Simulation summary

According to PBEsol, FeCoSnSi₃ (C2) has a volume of 13.4 Å³/atom.